Simulation summary

Formula; Symmetry; System; Theory; Work function Φ [eV]
hexagonal In1 P3 Sb2; P6̄m2; (112̄0) face, slab thickness = 6.9 Å; GGA-PBEsol; 4.48
scandium; -; thin film exposing the (111) face, roughly 8 Å in thickness, outermost Sc sites occupied by Ti; r²SCAN; 4.08
orthorhombic Co3 Cu2; Immm; (001) face, slab thickness = 6.3 Å; GGA-PBE; 4.45
B32 NaIn; -; (001) face, slab thickness = 3.7 Å; LDA; 3.04
zirconium nitride; -; thin film exposing the (101̄0) face, roughly 8 Å in thickness, outermost Zr sites occupied by V; GGA-PBE; 3.42
orthorhombic Ge1 Ir1 Pt1 Si1; Pmn2₁; (100) face, slab thickness = 7.2 Å; GGA-PBEsol; 4.90
tetragonal Al2 Ru1; I4/mmm; (110) face, slab thickness = 17.7 Å; SCAN; 4.52
NaBi; P4/mmm; (110) surface, 19.2 Å film; r²SCAN; 3.11